| compound | symmetry | case | method | remark | result |
|---|---|---|---|---|---|
| Al | #225 | H adatom on the (111) surface, unreconstructed stepped (332) slab, type-B close-packed step edge with a triangular microfacet, terraces 13.1 Å across, 8.5 Å of step per H atom | RPBE on rescaled PBEsol geometries | the same calculation in r2SCAN+rVV10 missed its lab check | terrace-to-step segregation energy (lowest-energy site on each, positive for enrichment at steps) 0.30 eV; change in step energy per unit length on moving H from the terrace to the step -34 meV/Å; log10 of the step-to-terrace site occupancy ratio (most stable site of each, dilute Boltzmann estimate at 25 °C) 5.0; log10 of the step-to-terrace site occupancy ratio (most stable site of each, dilute Boltzmann estimate at 200 °C) 3.2; log10 of the step-to-terrace site occupancy ratio (most stable site of each, dilute Boltzmann estimate at 400 °C) 2.2 |
| Ru | P63/mmc | adsorbed atomic Br on the (0001) surface, unreconstructed, with the B step (close-packed, with a triangular microfacet), on the vicinal (01-19) surface with terraces 10.5 Å wide on average, between A and B steps in turn, one Br per 8.1 Å of step | PBEsol | the same calculation in r2SCAN+rVV10 missed its lab check | terrace-to-step segregation energy (lowest-energy site on each, positive for enrichment at steps) 0.22 eV; change in step energy per unit length on moving Br from the terrace to the step -27 meV/Å; log10 of the step-to-terrace site occupancy ratio (most stable site of each, dilute Boltzmann estimate at 25 °C) 3.7; log10 of the step-to-terrace site occupancy ratio (most stable site of each, dilute Boltzmann estimate at 200 °C) 2.3; log10 of the step-to-terrace site occupancy ratio (most stable site of each, dilute Boltzmann estimate at 400 °C) 1.6 |